When GdIn7Se19S in P21 is calculated with r2SCAN meta-GGA (remark: the magnetic order is undecided), the magnetic moment is 0.2 μB/atom.

When Sr5Co2N4 in P4/ncc is calculated with r2SCAN meta-GGA, the magnetic moment is 0.0 μB/atom.

When GdSn2TaV8O28 in P-1 is calculated with r2SCANh (remark: the magnetic order is undecided), the magnetic moment is 0.2 μB/atom.

When LiBaB3O6 in #20 is calculated with r2SCAN meta-GGA, the magnetic moment is 0.0 μB/atom.

We ran r2SCAN+rVV10 on Ag3SF in #2 and found that its magnetic moment is 0.0 μB/atom.

When BeGa2SnAs4 in #82 is calculated with r2SCAN meta-GGA, the magnetic moment is 0.0 μB/atom.

We ran vdW-DF-cx on Sc4O4(OH)2Se in R-3m and found that its magnetic moment is 0.0 μB/atom.

When BiSbTe3 in #156 is calculated with r2SCAN+rVV10, the magnetic moment is 0.0 μB/atom.

We ran HSE06 hybrid DFT on ordered BeSe0.25S0.75 in #186 and found that its magnetic moment is 0.0 μB/atom.

We ran r2SCAN meta-GGA on Nb7Ru6B8 in #6 (remark: the magnetic order is undecided) and found that its magnetic moment is 0.0 μB/atom.

We ran r2SCAN meta-GGA on MgRuO2(OH)2 in #176 and found that its magnetic moment is 0.0 μB/atom.

We ran r2SCAN meta-GGA on Sc3SiB5 in #63 and found that its magnetic moment is 0.0 μB/atom.

We ran r2SCAN+rVV10 on RaZn3O4 in #152 and found that its magnetic moment is 0.0 μB/atom.

When Ti2Pt3AlGe3 in #156 is calculated with r2SCAN meta-GGA, the magnetic moment is 0.0 μB/atom.

We ran r2SCAN meta-GGA on TiSi5O12 in #5 and found that its magnetic moment is 0.0 μB/atom.

We ran r2SCAN meta-GGA on Zr4CuC2 in #194 and found that its magnetic moment is 0.0 μB/atom.

When Y3Pa3Ge2Si9 in Pmma is calculated with r2SCAN meta-GGA, the magnetic moment is 0.0 μB/atom.

When NaLiCdSnS4 in #7 is calculated with HSE06+D3, the magnetic moment is 0.0 μB/atom.

When MgZr3N in #221 is calculated with r2SCAN meta-GGA, the magnetic moment is 0.0 μB/atom.

When ordered Cs2Li2CuGaSe2.5S1.5 in #1 is calculated with r2SCAN meta-GGA, the magnetic moment is 0.0 μB/atom.

We ran r2SCAN+rVV10 on BaLaRhPd in #59 and found that its magnetic moment is 0.0 μB/atom.

When Mg9Ni7Sn8 in #216 is calculated with r2SCAN meta-GGA, the magnetic moment is 0.0 μB/atom.

When Li2MnTe2 in #160 is calculated with r2SCAN meta-GGA, the magnetic moment is 0.0 μB/atom.

We ran r2SCAN meta-GGA on Li6UZr2N6 in #162 and found that its magnetic moment is 0.0 μB/atom.

When Hf3SnO2(AsO4)4 in Cm is calculated with r2SCAN meta-GGA, the magnetic moment is 0.0 μB/atom.

When Ni2TiO4 in #227 is calculated with r2SCAN+U, the magnetic moment is 0.6 μB/atom.

We ran r2SCAN+rVV10 on RbPt3In5Ga in #156 and found that its magnetic moment is 0.0 μB/atom.

We ran r2SCAN meta-GGA on Ti4RuO2 in #139 and found that its magnetic moment is 0.0 μB/atom.

When AlTiO3 in Cc is calculated with r2SCAN+U, the magnetic moment is 0.2 μB/atom.

We ran r2SCAN meta-GGA on LaSc18Hf5N24 in #139 and found that its magnetic moment is 0.0 μB/atom.

We ran r2SCAN meta-GGA on MnGa15As15Se in Cm and found that its magnetic moment is 0.0 μB/atom.

When GaZrTe3 in #148 is calculated with r2SCAN+rVV10, the magnetic moment is 0.0 μB/atom.